First-principles data

amorphous ternary oxide containing indium and zinc in a mole ratio of 1 to 5, Zn atom (bonded to 3 O; to 4 O without the defect; 2.76 Å from the defect) at an O vacancy holding one H (charge -1; as H on metal; the missing O was bonded to 4 Zn; nearest metals Zn at 1.8 Å, Zn at 1.9 Å, Zn at 2.2 Å, Zn at 2.8 Å and Zn at 3.4 Å) by DFT (r2SCAN) (remark: such values missed their lab check; a learned potential made the glass; it may ionize in a larger cell; metals trap two of the electrons, and in HSE06 such forms are almost never as stable as charge +1) → ⁶⁷Zn quadrupolar coupling constant C_Q 49.9 MHz, EFG tensor asymmetry 0.15
amorphous phase of In-Ga-Zn-O with 5:1:3 cation stoichiometry, Zn atom (bonded to 4 O; 3.02 Å from the defect) at interstitial H (charge -1; as a hydroxyl; nearest metals Ga at 2.4 Å, Ga at 2.5 Å, In at 2.6 Å, Zn at 3.0 Å and In at 3.1 Å) by HSE06 on r2SCAN geometries (remark: such values missed their lab check; a learned potential made the glass; it may ionize in a larger cell; metals trap two of the electrons, and in HSE06 such forms are almost never as stable as charge +1; includes a lasting rearrangement of the glass) → ⁶⁷Zn quadrupolar coupling constant C_Q 34.3 MHz